Calculated properties

Ag_Mg in half-Heusler MgNiSb (substituted fraction x = 1/8) was studied in hybrid DFT (HSE06), where its electronic density of states near the Fermi level (within about 0.4 eV) equals 0.373 states/eV per atom.